r2SCAN run on Ni8PtSi4B2 (space group I-42m) finished: nearest neighbours (B–B) = 2.09 Å, nearest neighbours (Ni–B) = 2.14 Å, nearest neighbours (Ni–Si) = 2.28 Å, nearest neighbours (Pt–Si) = 2.35 Å
r2SCAN+rVV10 run on C10H4Cl8N2Zn (space group P42nm) finished: nearest neighbours (C–H) = 1.08 Å, nearest neighbours (C–N) = 1.34 Å, nearest neighbours (C–C) = 1.39 Å, nearest neighbours (C–Cl) = 1.70 Å, nearest neighbours (Zn–N) = 2.06 Å, nearest neighbours (Zn–Cl) = 2.20 Å
r2SCAN+U run on Pu₂NaF₆ (space group I4/mmm) finished: nearest neighbours (Pu–F) = 2.38 Å, nearest neighbours (Na–F) = 2.47 Å
r2SCAN run on Fe₆CrV (space group Pm3̄) finished: nearest neighbours (Fe–Fe) = 2.30 Å, nearest neighbours (Cr–Fe) = 2.57 Å, nearest neighbours (V–Fe) = 2.58 Å
r2SCAN+rVV10 run on C₁₂H₁₇Cl₂N₂O₃Re (space group P1) finished: nearest neighbours (Re–Cl) = 2.34 Å
r2SCAN+rVV10 run on C₁₀H₆O₆ (space group C2/c) finished: nearest neighbours (H–O) = 1.01 Å, nearest neighbours (C–H) = 1.08 Å, nearest neighbours (C–O) = 1.24 Å, nearest neighbours (C–C) = 1.35 Å
r2SCAN run on Al₁₁GaMg₁₇ (space group Cm) finished: nearest neighbours (Ga–Al) = 2.66 Å, nearest neighbours (Al–Al) = 2.68 Å, nearest neighbours (Mg–Ga) = 2.84 Å, nearest neighbours (Mg–Al) = 2.87 Å, nearest neighbours (Mg–Mg) = 3.02 Å
r2SCAN run on Rh3Ga (space group Imm2) finished: nearest neighbours (Rh–Ga) = 2.62 Å, nearest neighbours (Rh–Rh) = 2.64 Å
r2SCAN+U run on CuZn2WO6 (space group P21/c) finished: nearest neighbours (Cu–O) = 1.87 Å, nearest neighbours (W–O) = 1.89 Å, nearest neighbours (Zn–O) = 1.98 Å
r2SCAN run on OsPb₂LiO₆ (space group I4/m) finished: nearest neighbours (Os–O) = 1.87 Å, nearest neighbours (Li–O) = 2.10 Å, nearest neighbours (Pb–O) = 2.55 Å
r2SCAN run on GaLaSi (space group I4₁md) finished: nearest neighbours (Ga–Si) = 2.40 Å, nearest neighbours (La–Si) = 3.22 Å
r2SCAN+rVV10 run on NaTlPbCl6 (space group P-31c) finished: nearest neighbours (Tl–Cl) = 2.61 Å, nearest neighbours (Na–Cl) = 2.82 Å, nearest neighbours (Pb–Cl) = 2.89 Å
r2SCAN run on Rh₄Sc₅Y (space group P4/mmm) finished: nearest neighbours (Sc–Rh) = 2.75 Å, nearest neighbours (Y–Y) = 3.20 Å
r2SCAN run on AgCaO₂ (space group Cmme) finished: nearest neighbours (Ag–O) = 2.12 Å, nearest neighbours (Ca–O) = 2.32 Å
r2SCAN+rVV10 run on cesium platinum iodide (Cs₂PtI₆) (space group Fm3̄m) finished: nearest neighbours (Pt–I) = 2.69 Å, nearest neighbours (Cs–I) = 4.01 Å
r2SCAN+rVV10 run on SnHgRbTe₃ (space group Cmcm) finished: nearest neighbours (Hg–Te) = 2.78 Å, nearest neighbours (Sn–Te) = 3.08 Å, nearest neighbours (Rb–Te) = 3.70 Å
r2SCAN+rVV10 run on Bi₄GaBa₂ (space group I4/mmm) finished: nearest neighbours (Ba–Ga) = 3.39 Å, nearest neighbours (Bi–Bi) = 3.39 Å
r2SCAN+rVV10 run on BaYMnTe4 (space group P21/m) finished: nearest neighbours (Mn–Te) = 2.61 Å, nearest neighbours (Y–Te) = 3.11 Å, nearest neighbours (Ba–Te) = 3.40 Å
r2SCAN+U+rVV10 run on TiKI₃ (space group P1) finished: nearest neighbours (Ti–I) = 2.91 Å, nearest neighbours (K–I) = 3.46 Å
r2SCAN+U run on NiMgBi₂O₆ (space group P2₁/c) finished: nearest neighbours (Ni–O) = 2.05 Å, nearest neighbours (Mg–O) = 2.07 Å, nearest neighbours (Bi–O) = 2.16 Å
r2SCAN+rVV10 run on C₁₄H₁₈N₂O₄ (space group P1̄) finished: nearest neighbours (C–H) = 1.08 Å, nearest neighbours (H–N) = 1.12 Å, nearest neighbours (C–O) = 1.25 Å, nearest neighbours (C–C) = 1.38 Å
r2SCAN+rVV10 run on DyN₃O₉ (space group P2₁/c) finished: nearest neighbours (N–O) = 1.22 Å, nearest neighbours (Dy–O) = 2.32 Å
r2SCAN run on Bi₃O₁₀P₂ (space group P1̄) finished: nearest neighbours (P–O) = 1.53 Å, nearest neighbours (Bi–O) = 2.15 Å
r2SCAN run on ZnFeV (space group P3m1) finished: nearest neighbours (Fe–Fe) = 2.51 Å, nearest neighbours (V–V) = 2.51 Å, nearest neighbours (Zn–Zn) = 2.51 Å